Computed values

With LAK on r²SCAN geometries, we obtain for an O atom (bonded to 2 In, 1 Ga and 1 Zn; 3.54 Å from the defect) at an O vacancy (charge 0; the missing O was bonded to 2 In and 2 Ga; nearest metals In at 1.6 Å, Ga at 2.0 Å, Ga at 2.4 Å, In at 2.6 Å and Zn at 2.9 Å) in amorphous form of InGaZnO₄ (remark: such values missed their lab check; a learned potential made the glass) a quadrupole coupling C_Q of ¹⁷O of -1.74 MHz.